DFT results

cubic RhRu in No. 221 by HSE06 -> electronic DOS in a window of about ±0.2 eV centered on the Fermi energy 0.608 states/eV per atom, spin polarisation near the Fermi level -72.12 %, largest single-site spin moment (m_max) 2.613 Bohr magnetons
Heusler MnCo2Si in Fm-3m, +3% biaxial strain in the (110) plane by HSE06 -> electronic DOS in a window of about ±0.2 eV centered on the Fermi energy 0.304 states/eV per atom, spin polarisation near the Fermi level 14.22 %, largest single-site spin moment (m_max) 3.558 Bohr magnetons, elastic strain energy 22.58 meV per atom, mean in-plane stress σ∥ (positive = tensile) 9.912 GPa; vs experiment: unstrained MnCo2Si (L21, Fm-3m): ordered moment 3.6 μB (for Mn)
hexagonal Hf2GaN in No. 194 by SCAN+rVV10 -> electronic DOS in a window of about ±0.2 eV centered on the Fermi energy 0.281 states/eV per atom
rhombohedral Zr2VMo2 in No. 166, keeping the Ti2VMo2 lattice by HISS -> electronic DOS in a window of about ±0.2 eV centered on the Fermi energy 0.737 states/eV per atom
tetragonal LaOsSi3 in No. 107 by HSE06 -> electronic DOS in a window of about ±0.2 eV centered on the Fermi energy 0.298 states/eV per atom
tetragonal LaCo2Ga2B in No. 123 by PBEsol -> electronic DOS in a window of about ±0.2 eV centered on the Fermi energy 0.563 states/eV per atom, spin polarisation near the Fermi level 24.97 %, largest single-site spin moment (m_max) 0.647 Bohr magnetons
monoclinic KAgAlF6 in No. 5 by r2SCAN+SOC -> electronic DOS in a window of about ±0.2 eV centered on the Fermi energy 0.620 states/eV per atom
hexagonal Ti4ZnC2S in No. 187, keeping the V4ZnC2S lattice by r2SCAN+SOC -> electronic DOS in a window of about ±0.2 eV centered on the Fermi energy 0.486 states/eV per atom
tetragonal Ir3Pb2Al in No. 123, keeping the Ir3Ga2Al lattice by r²SCAN -> electronic DOS in a window of about ±0.2 eV centered on the Fermi energy 0.726 states/eV per atom
tetragonal Mg4RhCu in No. 123 by PBEsol -> electronic DOS in a window of about ±0.2 eV centered on the Fermi energy 0.286 states/eV per atom, G_VRH 38.19 GPa, E_VRH 95.69 GPa, elastic stiffness constant C11 109.7 GPa, elastic stiffness constant C12 68.04 GPa, elastic stiffness constant C13 48.42 GPa
tetragonal Cu4As in No. 87, uniaxial strain ∥ [110]: +2.4%, transverse dimensions constant by r2SCAN+D3(BJ) -> electronic DOS in a window of about ±0.2 eV centered on the Fermi energy 0.288 states/eV per atom, elastic strain energy 4.126 meV per atom, σ_uniaxial (tensile > 0) 4.252 GPa
orthorhombic Ti4Ru3Cu in No. 47 by HSE12s+SOC -> electronic DOS in a window of about ±0.2 eV centered on the Fermi energy 0.467 states/eV per atom
CuZn6 in Fm-3m by r²SCAN -> electronic DOS in a window of about ±0.2 eV centered on the Fermi energy 0.296 states/eV per atom
trigonal Sc3Sb2Se in No. 164 by SCAN -> electronic DOS in a window of about ±0.2 eV centered on the Fermi energy 0.352 states/eV per atom
rhombohedral Zr2AuC in No. 166 by WC -> electronic DOS in a window of about ±0.2 eV centered on the Fermi energy 0.871 states/eV per atom, Fermi-surface average of vF 2.801 10⁵ m/s
B2 CoFe in No. 221, +1.2% (110) biaxial strain by r2SCAN-L -> electronic DOS in a window of about ±0.2 eV centered on the Fermi energy 0.667 states/eV per atom, Fermi-surface average of vF 4.186 10⁵ m/s, spin polarisation near the Fermi level -56.51 %, largest single-site spin moment (m_max) 2.873 Bohr magnetons, elastic strain energy 2.768 meV per atom, mean in-plane stress σ∥ (positive = tensile) 4.258 GPa; vs experiment: unstrained CoFe (CuZn type, Pm-3m): ordered moment 3 μB (for Fe, ordered state)
trigonal Zr2HfC2N in No. 164, keeping the Zr2NbC2N lattice by OFR2 -> electronic DOS in a window of about ±0.2 eV centered on the Fermi energy 0.172 states/eV per atom
Z-phase TaCrN in No. 129, +1% (100) biaxial strain, out-of-plane dimension fixed by r2SCAN-L -> electronic DOS in a window of about ±0.2 eV centered on the Fermi energy 0.371 states/eV per atom, elastic strain energy 4.291 meV per atom, mean in-plane stress σ∥ (positive = tensile) 6.602 GPa
delafossite PdCoO2 in No. 166, ε_[0001] = +1.5%, uniaxial by LAK -> electronic DOS in a window of about ±0.2 eV centered on the Fermi energy 0.132 states/eV per atom
L10 NiFe in P4/mmm, +1% biaxial strain in the (110) plane by HSE06 (remark: doubtful: it relaxed to a cell whose proportions differ from the given one's by over 8%) -> electronic DOS in a window of about ±0.2 eV centered on the Fermi energy 0.273 states/eV per atom, spin polarisation near the Fermi level -22.67 %, largest single-site spin moment (m_max) 3.429 Bohr magnetons, elastic strain energy 1.886 meV per atom, mean in-plane stress σ∥ (positive = tensile) 2.436 GPa; vs experiment: unstrained Fe0.5Ni0.5 (alloy, Fm-3m): ordered moment 2.54 μB (single crystal, for Fe, 300 K, disordered, neutron scattering)
SnPt3Ge2 in P6/mmm, on the lattice of SnCo3Ge2 by MS0 -> electronic DOS in a window of about ±0.2 eV centered on the Fermi energy 0.525 states/eV per atom
tetragonal ScAuAg2 in No. 139 by HISS -> electronic DOS in a window of about ±0.2 eV centered on the Fermi energy 0.266 states/eV per atom, Fermi-surface average of vF 8.228 10⁵ m/s
orthorhombic Y2C in No. 63 by HSE06 -> electronic DOS in a window of about ±0.2 eV centered on the Fermi energy 0.458 states/eV per atom
hexagonal SrAg5 in No. 191, +1.5% (11-20) biaxial strain by PBEsol -> electronic DOS in a window of about ±0.2 eV centered on the Fermi energy 0.398 states/eV per atom, elastic strain energy 3.063 meV per atom, mean in-plane stress σ∥ (positive = tensile) 1.725 GPa